DFT results

[r²SCAN] trigonal ZrTi3C2 [P-3m1]: minimum titanium–carbon bond distance d_min = 2.12 Å, minimum zirconium–carbon bond distance d_min = 2.27 Å
[r²SCAN] ScPd5Ga2 [I4/mmm]: minimum palladium–gallium bond distance d_min = 2.57 Å, minimum scandium–palladium bond distance d_min = 2.86 Å
[r²SCAN] monoclinic La2Y2Ru [C2/m]: minimum lanthanum–ruthenium bond distance d_min = 2.68 Å, minimum yttrium–ruthenium bond distance d_min = 2.78 Å
[r²SCAN] Hf2Si [Pnma]: minimum hafnium–silicon bond distance d_min = 2.80 Å
[r²SCAN] tetragonal YIrGa4Al [P4/mmm]: minimum iridium–gallium bond distance d_min = 2.54 Å, minimum gallium–aluminum bond distance d_min = 2.98 Å, minimum yttrium–gallium bond distance d_min = 2.98 Å
[r²SCAN] tetragonal Y2Pt3GaAl4 [P-4m2]: minimum platinum–aluminum bond distance d_min = 2.43 Å, minimum gallium–aluminum bond distance d_min = 2.54 Å, minimum yttrium–aluminum bond distance d_min = 3.19 Å
[r²SCAN+U] monoclinic Ba3Ti2MoO9 [C2/m]: minimum titanium–oxygen bond distance d_min = 1.94 Å, minimum molybdenum–oxygen bond distance d_min = 2.02 Å, minimum barium–oxygen bond distance d_min = 2.83 Å
[r²SCAN] spinel Tm2CdS4: minimum cadmium–sulfur bond distance d_min = 2.56 Å, minimum thulium–sulfur bond distance d_min = 2.69 Å
[r²SCAN+U] orthorhombic Cs2KPuBr5 [Cmc2_1]: minimum plutonium–bromine bond distance d_min = 3.01 Å, minimum potassium–bromine bond distance d_min = 3.09 Å, minimum cesium–bromine bond distance d_min = 3.51 Å
[r²SCAN] Ca5InGa2 [I4/mcm]: shortest Ga–Ga distance = 2.46 Å, minimum calcium–gallium bond distance d_min = 3.18 Å, minimum calcium–indium bond distance d_min = 3.39 Å
[r²SCAN] cubic Ba2OsH6 [Fm-3m]: minimum osmium–hydrogen bond distance d_min = 1.73 Å, minimum barium–hydrogen bond distance d_min = 2.86 Å
[r²SCAN] tetragonal LaAu2Si2 [I4/mmm]: shortest Si–Si distance = 2.37 Å, minimum gold–silicon bond distance d_min = 2.58 Å, minimum lanthanum–silicon bond distance d_min = 3.31 Å